Calculated properties

With DFT (LDA), we obtain for Sn3SiC4 in P-43m a conduction-band effective mass of 0.47 m_e.